Computed values

## RbSrTiNbO6 (#8)
perturbation theory for phonon-assisted absorption (PBEsol, moved to r²SCAN's band edges) results
phonon-assisted absorption coefficient at E_g + 0.2 eV and 300 K: 44.7 per cm
phonon-assisted absorption coefficient at E_g + 0.2 eV and 10 K: 16.2 per cm